First-principles data

compound  symmetry  theory  result
SnGeSi2O8  C2  PBEsol  calculated density 3.385 g/cm³; mean NN distance 1.668 Å; lattice constant a 7.137 Å; b 7.121 Å; lattice constant c 7.250 Å; conventional unit-cell parameter β 90.00 °
Pb4SeS3  Pm-3m  PBE  calculated density 7.459 g/cm³; mean NN distance 3.034 Å; lattice constant a 6.069 Å; mean separation ⟨d⟩ between sulfur and its 6 closest neighbors 3.034 Å; mean separation ⟨d⟩ between selenium and its 6 closest neighbors 3.034 Å
Cu6In3AlGa2O12  P-31m  PBE  calculated density 5.932 g/cm³; mean NN distance 1.925 Å; lattice constant a 5.480 Å; lattice constant c 11.67 Å; mean separation ⟨d⟩ between gallium and its 6 closest neighbors 2.085 Å; mean separation ⟨d⟩ between aluminum and its 6 closest neighbors 1.999 Å
Hf2TiSnO8  P2  PBE  calculated density 6.594 g/cm³; mean NN distance 2.020 Å; lattice constant a 5.589 Å; b 5.594 Å; lattice constant c 5.941 Å; conventional unit-cell parameter β 117.9 °
AlGa3PBi2Sb  Cm  PBEsol  calculated density 6.056 g/cm³; mean NN distance 2.511 Å; lattice constant a 8.547 Å; b 8.538 Å; lattice constant c 7.418 Å; conventional unit-cell parameter β 125.2 °
monoclinic InGaO3  C2/m  PBEsol  calculated density 6.236 g/cm³; mean NN distance 1.903 Å; lattice constant a 13.00 Å; b 3.233 Å; lattice constant c 6.022 Å; conventional unit-cell parameter β 101.8 °
ScIn3Al2N6  Cm  r2SCAN  calculated density 5.384 g/cm³; mean NN distance 2.014 Å; lattice constant a 12.26 Å; b 3.383 Å; lattice constant c 8.081 Å; conventional unit-cell parameter β 103.9 °
AlInN2  P-4m2  PBE  calculated density 5.376 g/cm³; mean NN distance 1.991 Å; mean separation ⟨d⟩ between indium and its 4 closest neighbors 2.163 Å; mean separation ⟨d⟩ between aluminum and its 4 closest neighbors 1.934 Å
MoW2C3  R32  PBE  calculated density 13.21 g/cm³; mean NN distance 2.200 Å; lattice constant a 5.054 Å; lattice constant c 8.517 Å; mean separation ⟨d⟩ between tungsten and its 6 closest neighbors 2.201 Å; mean separation ⟨d⟩ between molybdenum and its 6 closest neighbors 2.206 Å
Zr3TaC4  Pm-3m  PBE  calculated density 8.336 g/cm³; mean NN distance 2.322 Å; lattice constant a 4.644 Å; mean separation ⟨d⟩ between tantalum and its 6 closest neighbors 2.322 Å; mean separation ⟨d⟩ between zirconium and its 6 closest neighbors 2.322 Å
Na2PNbS6  R3  PBE  calculated density 2.316 g/cm³; mean NN distance 2.242 Å; lattice constant a 6.625 Å; lattice constant c 20.50 Å; mean separation ⟨d⟩ between sodium and its 3 closest neighbors 2.773 Å
SnSi3  C2/m  r2SCAN  calculated density 3.620 g/cm³; mean NN distance 2.411 Å; lattice constant a 8.069 Å; b 8.103 Å; lattice constant c 6.955 Å; conventional unit-cell parameter β 125.0 °